DFT results

With r²SCAN+rVV10 with HSE06 band edges, we obtain for Ni (001) on GeO2 (101) (rutile type) an electron barrier of 0.871 eV.